First-principles data

When Sc3In3HfSe8 (R-3m) is calculated with r2SCAN, the elastic constant C33 is 64.85 GPa, the elastic constant C44 is 21.14 GPa, the Poisson's ratio (Hill average) is 0.231, the longitudinal speed of sound in a polycrystal is 3.692 km/s, the transverse speed of sound in a polycrystal is 2.184 km/s and the elastic Debye temperature is 240.8 K.

We ran PBEsol on Ru<sub>5</sub>MnSi<sub>4</sub> (P4/mmm, #123) (remark: not the ground state) and found that its elastic constant C33 is 456.4 GPa, its elastic constant C44 is 87.71 GPa, its largest spin moment on one atom is 3.248 μB, its Poisson's ratio (Hill average) is 0.308, its longitudinal speed of sound in a polycrystal is 6.835 km/s and its transverse speed of sound in a polycrystal is 3.599 km/s.

We ran PBEsol on SnGa<sub>2</sub>Ir<sub>2</sub> (P-3m1, #164) and found that its elastic constant C33 is 284.0 GPa, its elastic constant C44 is 29.76 GPa, its Poisson's ratio (Hill average) is 0.381, its longitudinal speed of sound in a polycrystal is 4.189 km/s, its transverse speed of sound in a polycrystal is 1.835 km/s and its elastic Debye temperature is 239.2 K.

When NaNi2Ga (P63/mmc) is calculated with r2SCAN, the elastic constant C33 is 51.02 GPa, the elastic constant C44 is 6.75 GPa and the Poisson's ratio (Hill average) is 0.281.

When Hf6CoS2 (P-62m) is calculated with PBEsol, the elastic constant C33 is 236.1 GPa, the elastic constant C44 is 95.65 GPa, the Poisson's ratio (Hill average) is 0.280, the longitudinal speed of sound in a polycrystal is 4.444 km/s, the transverse speed of sound in a polycrystal is 2.458 km/s and the elastic Debye temperature is 316.0 K.

When ZnCd<sub>2</sub>MgTe<sub>4</sub> (P-42m, #111) is calculated with AM05, the elastic constant C33 is 56.68 GPa, the elastic constant C44 is 20.20 GPa, the Poisson's ratio (Hill average) is 0.349, the longitudinal speed of sound in a polycrystal is 3.476 km/s, the transverse speed of sound in a polycrystal is 1.676 km/s and the elastic Debye temperature is 175.7 K.

When Pd6Si (P4/mmm) is calculated with r2SCAN, the elastic constant C33 is 246.4 GPa, the elastic constant C44 is 56.14 GPa, the Poisson's ratio (Hill average) is 0.356, the longitudinal speed of sound in a polycrystal is 4.922 km/s, the transverse speed of sound in a polycrystal is 2.326 km/s and the elastic Debye temperature is 315.5 K.

When Al<sub>5</sub>Ir<sub>2</sub>Ta (I4/mmm, #139) (on the lattice of TaCo2Al5) is calculated with r2SCAN, the elastic constant C33 is 365.5 GPa, the elastic constant C44 is 158.7 GPa, the Poisson's ratio (Hill average) is 0.259, the longitudinal speed of sound in a polycrystal is 6.496 km/s, the transverse speed of sound in a polycrystal is 3.703 km/s and the elastic Debye temperature is 514.8 K.

When Pb<sub>2</sub>Rb<sub>2</sub>PAs (P3m1, #156) is calculated with PBEsol, the elastic constant C33 is 32.86 GPa, the elastic constant C44 is 13.53 GPa, the Poisson's ratio (Hill average) is 0.257, the longitudinal speed of sound in a polycrystal is 2.705 km/s, the transverse speed of sound in a polycrystal is 1.547 km/s and the elastic Debye temperature is 158.7 K.

We ran HSE06 on VIr4Ni3 (I4/mmm) and found that its elastic constant C33 is 397.0 GPa, its elastic constant C44 is 204.9 GPa, its Poisson's ratio (Hill average) is 0.281, its longitudinal speed of sound in a polycrystal is 5.614 km/s, its transverse speed of sound in a polycrystal is 3.100 km/s and its elastic Debye temperature is 442.8 K.

We ran HSE06 on NiFr<sub>2</sub>H<sub>4</sub> (I4/mmm, #139) and found that its elastic constant C33 is 26.08 GPa, its elastic constant C44 is 4.89 GPa, its Poisson's ratio (Hill average) is 0.314, its longitudinal speed of sound in a polycrystal is 1.969 km/s, its transverse speed of sound in a polycrystal is 1.025 km/s and its elastic Debye temperature is 117.3 K.

We ran HSE06 on Ru<sub>8</sub>W (I4/mmm, #139) and found that its elastic constant C33 is 516.4 GPa, its elastic constant C44 is 245.7 GPa, its Poisson's ratio (Hill average) is 0.280, its longitudinal speed of sound in a polycrystal is 6.643 km/s, its transverse speed of sound in a polycrystal is 3.672 km/s and its elastic Debye temperature is 510.9 K.

We ran r2SCAN on TiNb<sub>2</sub>GeC<sub>4</sub> (P3m1, #156) (on the lattice of Nb2TiSiC4) and found that its elastic constant C33 is 242.3 GPa, its elastic constant C44 is 56.84 GPa, its Poisson's ratio (Hill average) is 0.375, its longitudinal speed of sound in a polycrystal is 7.124 km/s, its transverse speed of sound in a polycrystal is 3.188 km/s and its elastic Debye temperature is 456.2 K.

When InAu<sub>2</sub>Gd<sub>2</sub> (P4/mbm, #127) is calculated with PBEsol, the elastic constant C33 is 106.9 GPa, the elastic constant C44 is 45.57 GPa, the largest spin moment on one atom is 7.020 μB, the Poisson's ratio (Hill average) is 0.328, the longitudinal speed of sound in a polycrystal is 3.335 km/s and the transverse speed of sound in a polycrystal is 1.688 km/s.

When cinnabar (HgS) (P3<sub>2</sub>21, #154) is calculated with rev-vdW-DF2, the elastic constant C33 is 49.20 GPa, the elastic constant C44 is 18.51 GPa and the Poisson's ratio (Hill average) is 0.249. When it is measured, the C33 is 50.92 GPa (cinnabar, single crystal) and the C44 is 21.4 GPa (α (cinnabar), single crystal, constant electric field).

When TlKBr<sub>2</sub> (R-3m, #166) (on the lattice of KTlI2) is calculated with HSE06, the elastic constant C33 is 12.61 GPa, the elastic constant C44 is 3.76 GPa, the Poisson's ratio (Hill average) is 0.194, the longitudinal speed of sound in a polycrystal is 1.727 km/s, the transverse speed of sound in a polycrystal is 1.064 km/s and the elastic Debye temperature is 97.92 K.